DFT results

(11-20) C4 Hf2 Si1 Ti1 surface [No. 156], 5.1 Å thick | HISS | calculated Eg^dir 1.058 eV
ordered Hf0.75Zr0.25S0.5Se1.5 [No. 6], 2D slab, 1-layer-thick film | HISS | calculated Eg^dir 1.709 eV | harmonic mean of the directional hole effective masses 0.213 m₀
Cl1 Sb1 Se1 [No. 166], 2D slab, thickness of 2 layers | r2SCAN+D4 | calculated Eg^dir 1.789 eV
Ca2 H4 Pd1 [No. 139] | HSEsol | calculated Eg^dir 1.234 eV
Hg1 Po1 [No. 152] | rev-vdW-DF2 (remark: doubtful: the gap is so narrow that the bands may be crossed or inverted) | calculated Eg^dir 0.310 eV
ordered Mg0.5Hg0.5S, film, in (010) orientation,, about 9 Å thick, orientation given in the ordered crystal's axes, with lead in place of the outermost mercury | HISS+SOC | calculated Eg^dir 2.675 eV
KCuCl2, (11-20) film, about 10 Å thick (on the ordered crystal's own axes) | HSE06 hybrid DFT | calculated Eg^dir 4.794 eV
(11-20) Ca2 Sn1 Te3 surface [No. 164], 8.9 Å thick | HISS | calculated Eg^dir 2.150 eV
Hf1 Se6 Sn2 [No. 148], 2D slab, 1-layer-thick film | HISS | calculated Eg^dir 1.726 eV
In1 Nb2 Rh2 Sb1 [No. 122] | sX-LDA | calculated Eg^dir 0.572 eV
I2 In1, film, in (001) orientation,, thickness ≈ 11 Å, Cl substituted for the outermost I | GGA-PBEsol | calculated Eg^dir 1.940 eV
(100) ordered CuIn0.5Ga0.5SeTe surface [No. 5], 14.7 Å thick | HSE06 hybrid DFT | calculated Eg^dir 1.685 eV
(100) Ca2 Mg1 Se3 surface [No. 71], 4.0 Å thick | HSE06 hybrid DFT | calculated Eg^dir 3.249 eV
(010) ordered Si0.5Ge0.5 surface [No. 11], H-passivated thin film, t = 3.9 Å | r2SCAN meta-GGA | calculated Eg^dir 2.399 eV
(010) Hg1 I1 Sb1 Te1 surface [No. 8], 4.2 Å thick | GGA-PBEsol | calculated Eg^dir 1.596 eV
(100) Ag1 F2 Na1 surface [No. 12], 8.2 Å thick | GGA-PBEsol | calculated Eg^dir 2.364 eV